First-principles data

formula & symmetry & system & theory & result \\
\hline
Br2Cl3F3 & Cm & -1.2% uniaxial strain along [010] & PBE+D3(BJ) & lattice constant a 8.553 Å; b-axis lattice constant 6.217 Å; c lattice constant 6.562 Å; ρ 3.082 g cm⁻³; mean nearest-neighbour distance 2.053 Å; shortest Br–neighbor distance in the first coordination shell 1.917 Å \\
Co2 Li1 Sn1 & Fm$\bar{3}$m & - & BLYP & cell volume per atom 13.7 Å^3/atom \\
Ca2WMoO8 & C2 & - & r2SCAN meta-GGA & calculated smallest valence-to-conduction band gap at the same k-point 3.604 eV \\
Ge1 O7 Sc2 Si1 & Cm & (010) biaxial strain, ε = +0.8% & HSE06 hybrid DFT & calculated band gap 6.35 eV \\